Within DFT-r2SCAN, the (210) surface of SnGe9Si6 in F-43m is found to have a specific surface energy of 1.19 J m-2.
a (10-12)-oriented Cr2(TeO3)3 surface in P63/m was studied in DFT-r2SCAN, where its specific surface energy equals 0.66 J m-2.
a (10-1)-oriented BiAuO2 surface in C2/c was studied in DFT-r2SCAN, where its specific surface energy equals 0.39 J m-2.
Within DFT-r2SCAN, a (100)-oriented Cu2Te2Se surface in P-1 (remark: perhaps lowered by a distortion) is found to have a specific surface energy of 0.20 J m-2.
Within DFT-r2SCAN, a (110)-oriented Y2ThSiON4 surface in Fmm2 is found to have a specific surface energy of 1.73 J m-2.
Within DFT-r2SCAN, the (111) surface of TaNbB2 in Pmn21 is found to have a specific surface energy of 3.45 J m-2.
Within DFT-r2SCAN, a (310)-oriented ThSiS4 surface in I-42d is found to have a specific surface energy of 0.43 J m-2.
Within r²SCAN+rVV10, a (110)-oriented InGaN2 surface in Pna21 is found to have a specific surface energy of 1.92 J m-2.